DFT results

Q: What does DD-r2SCANH with spin-orbit coupling give for NaMg3InTe5 (P3m1)?
A: The excess of the least direct gap over the band gap by DD-r2SCANH is 0.19 eV.

Task: estimate the DFT-HSE06 result for LuHBr₂ (No. 194).
Answer: computed least direct gap 4.70 eV